beryllium-doped GaP containing 10 mol% AlP, with a dopant concentration of 10^19 cm⁻³, grown at 1000 °C and anion share 0.4 by HSE (33% exact exchange) defect and phase energies in mass action -> solute supersaturation Δμ -0.175 eV
nitrogen-doped ZnSe containing 7 mol% ZnS, with a dopant concentration of 10^16.35 cm⁻³, grown at 1000 °C and anion share 0.18 by HSE (33% exact exchange) defect and phase energies in mass action -> solute supersaturation Δμ -0.227 eV
Cd-doped GaSe (10^18.3 cm⁻³) grown at 900 °C with an anion share of 1 by HSE06 defect and phase energies in mass-action equilibrium -> solute supersaturation Δμ 0.363 eV
Ga-doped 4H-SiC (N_Ga = 10^18.3 cm⁻³, T_growth = 1800 °C, anion share = 1) by HSE06 defect energies with PBEsol corrections in mass action -> solute supersaturation Δμ -0.475 eV
GaAs doped with beryllium (10^15.5 cm⁻³) and nitrogen (10^18.2 cm⁻³) at a growth temperature of 600 °C and an anion share of 0.5 by HSE (33% exact exchange) defect and phase energies with PBEsol corrections in mass action -> solute supersaturation Δμ 1.47 eV